Calculated properties

At the one-shot HSE06 on r2SCAN+rVV10 orbitals and geometries level, a free-standing ($\bar{1}$11) slab of monoclinic (P21/c) Hf$_{0.5}$Zr$_{0.5}$O$_2$ with 6 cation layers (Hf and Zr in alternate planes, bare, doped with 1 Ta for Hf and 1 N for O per 44 Å² cell, dopants in the second cation layer) (remark: the same calculation in r2SCAN+rVV10 missed its lab check) shows a segregation energy from the film's middle (negative if favorable) of -0.199 eV per Ta.